We ran PET-OMAD-S (machine-learned potential) on In4AlAs5 (Cm, no. 8) (-3% uniaxial strain along [010]) and found that its volume per atom is 27 Å^3/atom.